Within HSE06, B on Si's site next to interstitial Fe in diamond cubic Si (Fd-3m) (charge +1, spin 2, about Cs symmetry, nucleus: Si with 1 B at 2.14 Å, 3 Si at 2.37 to 2.45 Å and 1 Fe at 2.64 Å, 2.64 Å from the atom with the most spin) is found to have a ∫(ρ↑ − ρ↓) dV over the atom's Voronoi cell of 0.015 electrons, an atomic s spin population ρs (PAW sphere) of 0.002 electrons, an atomic p spin population ρp (PAW sphere) of 0.004 electrons and an integrated d spin density inside the atomic PAW sphere of 0.003 electrons.

Substitutional Fe on the Si site (FeSi) in 4H-silicon carbide (4H polytype, charge -1, spin 5/2, on the hexagonal site of Si, about C3v symmetry, nucleus: Si with 4 C at 1.85 to 1.89 Å, 3.09 Å from the atom with the most spin, mean of 3 alike) was studied in r²SCAN on HSE06 geometries, where its ∫(ρ↑ − ρ↓) dV over the atom's Voronoi cell equals 0.023 electrons.

Substitutional Au on the Hf site (AuHf) in monoclinic hafnia (charge +2, spin 1/2, about C1 symmetry, nucleus: Hf with 7 O at 2.01 to 2.29 Å, 2.19 Å from the atom with the most spin, mean of 2 alike) was studied in DD-PBE0 on HSE06 geometries, where its ∫(ρ↑ − ρ↓) dV over the atom's Voronoi cell equals -0.010 electrons.